According to HSE06 hybrid DFT, rhombohedral Y₂ZnNi₃ intermetallic (space group R-3m) has a lowest ω_opt(Γ) (< 0 if imaginary) of 38.55 cm^-1.